Computed values

formula	system	theory	remark	result
wurtzite AlN(0001) film sandwiched between O-terminated IrO$_{2}$(101) electrodes under short-circuit conditions	8 cation planes thick, rutile IrO2 strained to fit the film, single domain, polarized from bottom to top, with one N moved from the film's outermost layer into the electrode at the bottom interface, one per 50 Å², neutral cell, planes counted from the interface that the polarization points away from	r2SCAN+rVV10	not checked against measurements; an electrode reconstructed; the vacancy moved or changed its form; the defect is spread over several sites	PDOS of cation plane 1 at the Fermi level 0.0059 per eV per cation; PDOS of cation plane 2 at the Fermi level 0.00039 per eV per cation; PDOS of cation plane 3 at the Fermi level 4.7e-05 per eV per cation; PDOS of cation plane 4 at the Fermi level 9e-06 per eV per cation; PDOS of cation plane 5 at the Fermi level 2.6e-05 per eV per cation; PDOS of cation plane 6 at the Fermi level 0.00023 per eV per cation
Ru(CO)* dissociation to Ru* + CO* over Al-terminated RuAl(100)	-	optB88-vdW//rev-vdW-DF2	the same calculation in rev-vdW-DF2 missed its lab check	energy barrier for the surface reaction from the adsorbed initial state 1.91 eV
methylated amorphous SiO2 (a model of SiOCH), with 2.8 Si-CH3 and 1.4 OH per nm²	reaction BuSH → SBu* + H* (by S-H scission, opening one of the surface's Si-O bonds; BuSH = butanethiol), 1.45 nm² cell, gas at 10 Pa	transition-state theory on HSE06-D3(BJ)//r2SCAN+rVV10	r2SCAN+rVV10 missed its lab check on sticking probabilities; one patch of a glass that a learned potential made; the product can fall back, so it assumes a further step that takes 1 s; the slab may have a lower form	log10 of the net rate per site in s⁻¹ at 150 °C, for this reaction in the absence of competing ones -9.3; log10 of the net rate per site in s⁻¹ at 250 °C, for this reaction in the absence of competing ones -10.2; log10 of the net rate per site in s⁻¹ at 350 °C, for this reaction in the absence of competing ones -10.8; log10 of the net rate per site in s⁻¹ at 450 °C, for this reaction in the absence of competing ones -11.2
polar o-Hf$_{0.5}$Zr$_{0.5}$O$_{2}$ with 6.25% of the cations replaced by Er and 1.56% of the O sites left vacant as compensation	stress-free, single Hf$_{15}$Zr$_{15}$Er$_{2}$O$_{63}$ special quasirandom structure, collective polarization reversal through the Pbcm intermediate with oxygen crossing the cation planes	r2SCAN+rVV10	this method missed its lab check; real films switch at far lower fields	E$_{c}$ (intrinsic, max. path slope, forward) 17.4 MV/cm; intrinsic coercive field from the maximum slope of the switching path, backward 15.8 MV/cm